Computed values

## CeScSb2 (R-3m)
r2SCAN results
remark: the magnetic order is undecided
net magnetization: 0.00 Bohr magnetons per atom

## triclinic Ba8Sr7Ca8GdTaMo7O48 (No. 1)
r2SCAN results
remark: the magnetic order is undecided
net magnetization: 0.09 Bohr magnetons per atom

## orthorhombic Co12Ni9Te4 (No. 25)
r2SCAN results
remark: the magnetic order is undecided
net magnetization: 1.08 Bohr magnetons per atom

## Mn3Fe3As2S (P-62m)
r2SCAN results
net magnetization: 0.00 Bohr magnetons per atom

## monoclinic Hf2Ta4C5 (No. 5)
r2SCAN results
net magnetization: 0.00 Bohr magnetons per atom

## hexagonal CuIn8Al7O24 (No. 187)
r2SCANh results
net magnetization: 0.00 Bohr magnetons per atom

## orthorhombic Ba5NiCu4 (No. 63)
r2SCAN results
net magnetization: 0.00 Bohr magnetons per atom

## orthorhombic La3RhO7 (No. 63)
r2SCAN results
remark: the magnetic order is undecided
net magnetization: 0.18 Bohr magnetons per atom